Calculated properties

Within MACE-MPA-0 (machine-learned potential), LiInS2 (space group Pna21) (+0.75% shear strain between [100] and [010]) is found to have an E(ε) − E(0) of 0.079 meV atom⁻¹ and a shear stress of 0.143 GPa.
Within DFT (LDA), 1T-PtSe<sub>2</sub> (space group P-3m1) (+2.25% shear strain between [1-100] and [0001]) is found to have an average DOS within approximately ±0.2 eV of the Fermi level of 0.262 states/eV per atom.
Within DFT-PBE, trigonal Al<sub>3</sub>BN<sub>6</sub>Y<sub>2</sub> (space group P3m1) is found to have a computed direct band gap of 2.103 eV.
monoclinic Ge<sub>3</sub>Se<sub>4</sub>Sn (space group Pm) was studied in SevenNet-l3i5 (machine-learned potential), where its Hill shear modulus equals 13.50 GPa, its Young's modulus (Voigt–Reuss–Hill average) equals 35.51 GPa, its Poisson's ratio ν<sub>H</sub> in the Hill approximation equals 0.315, its v<sub>L</sub> (polycrystal) equals 3.064 km s⁻¹, its transverse acoustic velocity v<sub>T</sub> in polycrystalline form equals 1.592 km s⁻¹ and its Debye temperature from elastic constants equals 180.4 K.
Sc2GaAlO6 (space group P-6m2) (-2.25% uniaxial strain along [1-100], other dimensions held) was studied in DFT-r2SCAN, where its average nearest-neighbor distance ⟨d<sub>NN</sub>⟩ equals 1.922 Å, its minimum first-shell coordination distance d<sub>min</sub> of O equals 1.849 Å and its maximum first-shell O–neighbour separation r<sub>max</sub> equals 2.121 Å.
Within DFT (LDA), cubic AgCdMg<sub>2</sub> (space group Fm-3m) (+2% uniaxial strain along [111]) is found to have a volume per atom of 18 Å³ per atom.
wurtzite AsGa (space group P6<sub>3</sub>mc) (-2.25% uniaxial strain along [11-20]) was studied in revPBE, where its E(ε) − E(0) equals 4.109 meV atom⁻¹ and its uniaxial stress (tension positive) equals -2.278 GPa.
trigonal AlGaNP (space group P3m1) (-2% uniaxial strain along [11-20]) was studied in MACE-MPA-0+D3(BJ) (machine-learned potential), where its E(ε) − E(0) equals 2.038 meV atom⁻¹ and its uniaxial stress (tension positive) equals -2.124 GPa.